Relaxed structures from a DFT study of interstitial In near the interface of amorphous Al2O3 on amorphous InGaZn4O7

They can include metastable forms and reference structures, such as a clean host or a free molecule. Learned potentials proposed many of the starting structures, and made any amorphous part.

A periodic cell (Al104Ga22In23O310Zn88, charge +1), relaxed in HSE06:
547
Lattice="11 11 0 -11 11 0 0 0 25.5228" pbc="T T T"
Zn 3.539 15.429 0.022
Zn 0.508 1.358 0.104
O -2.473 7.752 0.142
O -5.563 14.846 0.058
O 5.483 14.874 0.135
O -2.489 18.692 0.17
Al -0.332 4.571 0.307
Zn 2.27 6.926 0.277
Zn -5.924 8.623 0.344
Al -0.347 15.649 0.27
Zn 5.106 8.649 0.363
Ga -4.435 11.513 0.388
Zn 2.191 18.033 0.399
Zn -0.518 18.915 0.379
Zn -0.524 7.778 0.459
O -4.005 9.762 0.537
Ga 6.67 11.477 0.487
In -3.598 16.817 0.476
In -3.46 5.82 0.641
O 7.018 9.707 0.56
O 3.211 8.811 0.731
O -7.795 8.887 0.735
O 3.006 5.605 1.395
O -5.003 7.198 1.405
O 6.001 7.217 1.428
Zn 8.586 13.34 1.367
O 2.97 16.63 1.409
O -0.201 12.368 1.587
O 3.975 12.775 1.62
O -7.209 12.908 1.621
In -2.343 13.29 1.623
O -0.599 1.624 1.744
Zn -0.044 10.475 1.867
O -3.265 4.017 2.028
O -4.408 12.411 1.974
O -3.489 15.34 1.957
O -0.145 15.491 2.046
O -0.153 4.483 2.087
O 0.836 7.571 2.102
In 7.76 8.424 2.109
In -3.247 8.452 2.06
O 6.874 12.359 2.084
O 0.953 18.643 2.076
In -5.454 14.24 2.209
In 5.699 14.184 2.229
Zn 4.482 6.482 2.407
Zn 4.447 17.506 2.367
Zn 1.367 5.677 2.55
O -2.308 6.615 2.527
Zn 2.385 8.793 2.566
Zn -8.517 8.966 2.595
Zn 1.337 16.717 2.579
Zn 10.681 10.984 2.695
O -1.404 9.441 2.81
O -2.048 17.829 2.805
O 1.708 10.595 2.939
O -1.496 20.494 2.866
O -9.389 10.685 2.995
Ga 3.077 11.908 2.982
Ga -8.008 12 3.018
Zn 0.383 13.686 2.999
Zn 0.283 2.806 3.138
O 4.822 4.851 3.341
O 4.836 15.849 3.285
In -2.011 15.904 3.504
Zn -0.47 18.85 3.461
In -2.081 4.841 3.621
Zn -0.547 7.714 3.552
O -7.199 7.873 3.641
O 3.779 7.88 3.611
O -4.041 9.547 3.578
O 6.952 9.528 3.64
Zn -4.918 11.495 3.635
O -6.767 10.819 3.688
O 2.214 13.384 3.746
O 2.066 2.416 3.81
O 4.402 10.984 3.858
Zn 6.306 11.679 3.859
Zn 5.199 9.028 4.285
Zn -2.334 13.301 4.283
O -5.925 13.364 4.28
O 5.568 13.539 4.318
O 1.939 5.439 4.432
Ga -2.311 10.118 4.419
Zn -5.627 8.799 4.458
Ga 8.654 10.068 4.534
O 1.908 16.449 4.469
O -0.656 14.414 4.553
In 3.403 14.834 4.601
O -0.829 3.413 4.678
In 3.385 3.792 4.677
O 10.269 11.226 4.727
Zn -5.263 5.652 4.833
O -3.299 11.721 4.752
Zn -4.988 16.327 4.82
O 0.909 8.389 4.869
Zn 1.002 10.373 4.899
O -3.47 14.961 4.876
O 0.845 19.332 4.899
O -1.058 6.306 5.012
Zn -10.003 10.329 5.007
Zn 2.568 7.276 5.068
O -0.782 11.091 5.112
Zn 2.59 18.299 5.088
O -3.432 5.013 5.26
O 7.657 11.434 5.327
O -1.293 17.071 5.309
O 6.531 6.97 5.601
O -4.698 7.316 5.567
O -2.107 8.652 5.582
Zn -6.852 11.314 5.593
In 0.366 4.831 5.731
Ga -2.892 6.895 5.849
Zn 4.212 11.299 5.784
In 0.355 15.796 5.794
O -1.969 19.748 5.774
Zn 9.431 12.562 5.923
Ga -2.733 18.071 6.006
O 5.202 9.585 6.136
O -5.73 9.784 6.133
O -6.321 15.518 6.096
O 4.603 15.578 6.067
O -8.688 11.109 6.178
O 2.324 11.114 6.177
In -4.782 13.862 6.152
In 6.433 14.159 6.166
In -0.319 7.977 6.568
Zn -1.611 11.924 6.587
O 1.797 3.556 6.655
O 1.748 14.511 6.722
In -0.208 18.961 6.712
O 3.247 7.678 6.829
O -7.739 7.772 6.847
Zn 6.658 10.747 6.892
Zn 1.521 1.627 6.987
O -5.993 12.394 6.968
O 5.34 12.373 6.974
Zn 5.281 7.921 7.082
Zn -4.493 10.911 7.136
Zn 1.529 12.581 7.063
O 8.184 13.432 7.141
Zn -5.648 8.193 7.277
O -3.274 12.464 7.297
O 0.561 6.167 7.386
Zn 2.666 9.505 7.468
Zn -8.311 9.585 7.511
O 0.626 17.148 7.46
O -0.291 1.472 7.603
O -2.228 7.008 7.664
O 0.705 9.299 7.712
O 0.747 20.381 7.747
O -2.142 18.069 7.823
O -0.251 12.452 7.866
Zn 4.71 16.11 7.934
Zn 4.8 4.993 7.968
O -4.55 14.949 8.051
Zn 2.323 6.742 8.235
O 6.259 15.008 8.157
Zn 2.388 17.807 8.271
Zn -1.284 2.874 8.541
Ga 1.981 3.817 8.511
O -5.386 6.737 8.53
O 5.68 6.679 8.502
O -4.321 9.54 8.526
O 6.819 9.741 8.506
Ga 2.043 14.809 8.546
Zn 4.252 12.135 8.574
Zn -6.837 12.157 8.662
Zn 0.048 21.88 8.713
Zn -3.703 5.614 8.832
Zn 0.108 10.716 8.806
Zn 7.02 13.349 8.8
Zn -3.602 16.617 8.809
Zn -0.728 5.75 8.929
O -7.173 10.261 8.938
O 3.783 10.268 8.879
O -8.502 13.101 8.931
O 2.576 13.08 8.918
Zn -3.911 13.369 8.922
Zn -0.957 13.851 8.967
Zn -0.685 16.765 8.999
O 3.187 5.071 9.066
O 3.169 16.111 9.11
In -2.662 8.507 9.161
In 8.334 8.591 9.241
O -2.196 4.498 9.314
O -2.118 15.442 9.316
O 0.416 4.051 9.414
O 0.526 15.039 9.546
O -1.528 10.136 9.762
O 9.535 10.173 9.781
O 2.419 7.671 9.88
O -5.321 12.416 9.941
O 5.697 12.408 9.924
O 2.443 18.685 9.935
Zn 5.729 10.263 10.114
O 8.585 13.07 10.09
Zn -5.293 10.239 10.17
O -2.359 13.068 10.181
O -0.538 7.134 10.269
O -9.811 10.979 10.324
O -3.451 7.075 10.418
Zn -5.467 7.282 10.393
Zn 5.552 7.257 10.357
O 1.198 10.959 10.379
O -3.432 18.072 10.421
O -0.496 18.113 10.351
In -8.144 9.61 10.721
In 2.877 9.585 10.687
Ga -2.418 11.377 10.908
Ga 8.583 11.416 10.879
In -8.852 12.704 11.029
In 2.196 12.693 11.029
Ga -2.562 3.705 11.1
Ga 1.104 7.254 11.06
Ga 1.14 18.267 11.125
Zn 3.474 5.121 11.202
O 4.801 8.831 11.204
Ga -2.564 14.702 11.188
Zn 3.502 16.122 11.222
O -6.223 8.84 11.27
O -4.387 14.899 11.331
O 6.618 14.912 11.336
Zn 0.418 4.41 11.379
O 7.2 10.403 11.401
Ga -5.598 13.47 11.412
Ga 5.427 13.482 11.385
Zn -0.204 9.971 11.507
O -3.84 10.45 11.451
O -7.286 14.2 11.519
O 3.726 14.195 11.505
Zn 0.461 15.423 11.517
Zn -0.198 20.997 11.463
Zn -2.001 6.957 11.728
O -1.388 4.947 11.844
O -7.469 11.332 11.812
O 3.564 11.302 11.786
Zn -1.995 17.97 11.758
O 4.956 6.148 11.922
O -1.376 15.941 11.873
O -6.032 6.148 11.952
O 1.721 5.768 12.058
O 1.225 8.786 12.057
O 1.759 16.777 12.113
O 1.227 19.827 12.085
O 0.73 2.681 12.18
O 9.794 11.449 12.238
O 0.742 13.639 12.186
O -1.2 11.429 12.258
O -1.574 8.652 12.662
O -1.573 19.66 12.684
Zn -4.512 5.302 12.781
Zn -4.537 16.311 12.779
O -2.538 2.664 12.889
O -2.537 13.657 12.928
Zn -6.254 7.844 12.994
Zn 4.751 7.858 12.959
Zn -3.238 9.574 13.06
Zn 7.773 9.6 13.054
O -5.359 12.646 13.148
O 5.657 12.646 13.122
Ga -0.809 2.015 13.164
Ga -0.803 13.001 13.18
Al -6.866 11.544 13.425
Al 4.162 11.536 13.398
O -2.99 6.248 13.621
O -3.002 17.244 13.615
Zn 0.04 8.556 13.718
Zn 0.039 19.584 13.732
Zn -1.325 5.298 13.803
Zn -1.331 16.314 13.84
O 3.032 7.546 13.883
O 3.03 18.541 13.909
Al 2.031 6.086 14.036
O -4.646 8.332 14.111
O 6.344 8.335 14.101
Ga -3.89 13.429 14.141
Ga 7.126 13.434 14.117
Zn -6.696 14.271 14.072
Zn 4.319 14.258 14.075
Al 2.043 17.074 14.066
Zn 1.574 2.705 14.169
O 3.203 12.657 14.239
Zn 1.588 13.684 14.182
O 2.725 4.442 14.25
O 0.246 6.663 14.262
O -6.764 9.998 14.339
O 4.242 9.996 14.323
O -7.807 12.673 14.278
O -4.819 15.079 14.335
O 6.188 15.075 14.343
O 2.736 15.423 14.263
O 0.251 17.671 14.263
O 0.208 1.274 14.45
O -0.479 3.743 14.408
O -0.456 14.752 14.401
O 0.196 12.282 14.486
O -3.778 10.642 14.628
O 7.208 10.65 14.62
O 1.246 9.646 14.831
Al 2.868 8.943 14.933
O 1.252 20.652 14.866
Al -3.428 7.32 14.984
Al -8.132 8.94 14.953
Al -3.439 18.326 14.974
Al -5.205 9.768 15.252
Al 5.79 9.767 15.255
Al -10.63 11.021 15.58
Al 0.374 11.001 15.581
O -3.201 12.889 15.783
O 7.803 12.896 15.768
O -1.974 18.833 15.844
O -1.972 7.849 15.86
O 4.349 5.696 16.012
O 1.861 6.044 16.017
O -1.28 10.434 15.981
O 9.715 10.426 15.956
Al -2.87 11.183 15.999
Al 8.13 11.189 15.983
O 4.356 16.68 16.02
O 1.853 17.009 16.023
Al -0.245 3.791 16.121
Al 0.221 6.718 16.088
Al -0.231 14.772 16.12
Al -5.109 15.783 16.055
Al 5.903 15.777 16.059
Al 0.218 17.699 16.082
Al 2.974 4.44 16.158
O -4.177 6.375 16.239
O 4.582 14.229 16.158
O -6.41 14.25 16.16
Al 2.985 15.415 16.169
O -4.183 17.375 16.231
O 1.489 3.281 16.271
O 1.499 14.252 16.283
O -5.67 11.171 16.547
O -0.886 5.44 16.602
O -7.811 8.424 16.593
O 3.188 8.462 16.584
O 5.317 11.164 16.561
O -0.893 16.421 16.588
O -4.663 8.896 16.696
O 6.363 8.904 16.693
O -3.607 4.162 16.983
Al -1.27 8.975 16.983
O -3.607 15.16 16.966
Al -1.273 19.965 16.959
O 0.337 8.219 17.069
O 0.931 11.519 17.083
O -10.123 11.57 17.089
Al -6.164 12.785 17.107
Al 4.829 12.777 17.125
O 0.327 19.191 17.065
O -1.162 2.894 17.249
O -1.148 13.872 17.247
Al 3.476 6.508 17.385
Al 3.499 17.489 17.397
Al 1.606 2.024 17.542
Al -2.459 5.381 17.541
Al -3.037 13.549 17.527
Al 7.951 13.541 17.523
Al -2.467 16.383 17.521
Al 1.614 12.994 17.556
O -3.271 10.994 17.737
O 7.73 11.018 17.721
Al -4.585 7.463 17.793
Al 6.405 7.465 17.785
Al 1.933 8.707 17.82
Al 1.92 19.653 17.817
O 3.064 4.739 17.937
O -7.725 12.539 17.925
O 3.086 15.716 17.949
Al -4.93 10.24 17.958
Al 6.076 10.251 17.971
O 3.281 12.538 17.971
O -4.832 13.336 18.2
O 6.158 13.34 18.208
O -5.99 6.582 18.433
O 4.994 6.586 18.419
O -3.226 6.611 18.573
O 2.393 7.231 18.602
O -3.238 17.602 18.56
O 2.408 18.197 18.61
O -1.506 9.445 18.686
O -1.525 20.433 18.655
O -8.803 10.038 18.818
O 1.079 2.96 18.936
O 2.215 10.059 18.878
O 1.082 13.938 18.945
Al -0.825 3.087 19.092
O -1.845 4.593 19.098
O -4.996 8.832 19.078
O 5.983 8.829 19.064
O -2.21 12.893 19.084
O 8.774 12.906 19.081
Al -0.813 14.078 19.098
O -1.854 15.573 19.077
Al -2.07 11.137 19.242
Al 8.936 11.144 19.22
Al -7.693 11.338 19.224
O -5.933 11.125 19.293
O 5.084 11.136 19.331
Al 3.326 11.361 19.297
Al 2.491 4.205 19.49
Al 2.513 15.19 19.503
Al -5.274 14.103 19.703
Al 5.732 14.096 19.722
O -4.562 4.692 20.047
O 1.102 5.329 20.031
Al 5.162 5.935 20.046
O -4.576 15.697 20.03
O 1.128 16.314 20.039
Al -1.008 19.504 20.046
Al -2.83 5.649 20.148
Al -5.814 5.936 20.062
Al -0.995 8.526 20.086
O -7.069 14.103 20.081
O 3.935 14.087 20.12
Al -2.838 16.628 20.127
O 0.719 19.42 20.133
O 0.727 8.437 20.196
O 10.656 11.263 20.239
Al 2.002 6.978 20.304
O -0.311 11.254 20.306
Al 2.014 17.976 20.31
Al -9.842 10.156 20.396
O -1.668 17.99 20.446
O -1.659 7.01 20.474
Al 5.025 8.647 20.536
Al 1.189 10.157 20.46
O 7.759 10.808 20.538
O 3.54 5.582 20.602
Al -5.948 8.641 20.553
O -3.239 10.823 20.575
O 3.568 16.571 20.618
Al -4.905 11.336 20.796
O -8.572 11.423 20.76
O -0.514 3.049 20.929
O -7.675 8.338 20.948
O 3.302 8.333 20.942
Al 6.114 11.338 20.855
O 2.456 11.404 20.862
O -0.497 14.045 20.944
O -5.101 13.051 21.119
O 5.902 13.061 21.149
O -5.139 7.156 21.173
O 5.831 7.158 21.157
Al 0.516 4.399 21.373
Al 0.54 15.395 21.383
Al -0.279 1.443 21.633
O -5.679 9.992 21.637
O 5.305 9.974 21.64
O -1.497 20.186 21.625
O -1.485 9.195 21.669
Al -0.26 12.451 21.679
Al -6.752 13.603 21.798
Al 4.27 13.613 21.85
O 2.124 3.797 21.984
O -2.665 5.582 22.02
O 2.155 14.793 22
O -2.656 16.539 21.985
O 1.805 6.654 22.108
O 1.835 17.666 22.107
Al -1.984 7.324 22.191
Al -2.59 10.495 22.246
Al 8.402 10.488 22.207
Al -1.979 18.284 22.165
O -10.073 10.084 22.337
Al 3.248 5.336 22.457
O 0.938 10.085 22.488
O -1.761 12.135 22.546
O 9.228 12.124 22.512
Al 3.279 16.351 22.471
Al -8.675 11.322 22.55
Al -8.018 8.072 22.718
Al 2.96 8.066 22.704
Al 2.346 11.324 22.67
O -7.057 12.136 22.725
O -6.332 15.067 22.739
O 3.955 12.166 22.832
O 4.689 15.074 22.81
O 1.046 1.629 22.877
O -0.254 4.854 22.919
O -0.232 15.877 22.904
Al 5.944 7.219 23.025
O 7.626 7.892 22.998
O -3.382 7.971 22.993
O 6.836 11.317 22.957
O 1.051 12.649 22.958
O -6.787 6.827 23.127
O 4.179 6.825 23.125
Al -5.029 7.221 23.061
O -4.147 11.306 23.061
O -0.572 18.506 23.244
Al -2.075 4.604 23.321
O -0.595 7.509 23.316
Al -5.958 10.56 23.347
Al -2.047 15.578 23.287
Al -0.402 20.311 23.334
Al -0.392 9.307 23.448
O -7.756 9.842 23.433
O 3.308 9.786 23.436
Al 5.087 10.525 23.364
O -3.464 14.372 23.365
O 7.538 14.387 23.378
Al 7.883 12.664 23.515
Al 0.79 6.352 23.615
Al -3.095 12.668 23.555
Al 0.824 17.391 23.62
Al 1.601 3.274 23.694
Al 1.644 14.359 23.719
O 8.941 9.926 23.875
O -2.013 9.958 23.932
Al -5.015 15.176 23.913
O 2.254 5.106 24.041
Al 6.023 15.22 23.981
O 2.278 16.125 24.045
O 5.769 8.843 24.073
O -5.267 8.865 24.07
O -4.552 16.847 24.115
O -4.476 5.88 24.194
O 1.884 7.89 24.178
O 1.947 18.871 24.197
Al -3.324 8.909 24.537
Al 7.687 8.86 24.531
O -8.035 13.735 24.666
O 2.943 13.768 24.787
O 0.351 3.177 25.017
Al 2.15 9.535 24.959
Al -8.903 9.571 24.953
O -6.034 11.406 25.026
O 5.09 11.381 25.047
O 0.347 14.278 24.972
O 0.272 20.521 25.048
O -1.943 4.757 25.102
O -1.958 15.776 25.058
O 2.245 11.303 25.227
O 8.006 12.478 25.237
O 0.303 9.519 25.299
O -2.989 12.505 25.294
O 0.356 6.124 25.395
O -8.891 11.325 25.398
Al 3.665 12.352 25.444
Zn 0.696 12.452 25.402
O 0.331 17.202 25.385
Zn 3.516 4.375 25.499
Al -7.457 12.355 25.491
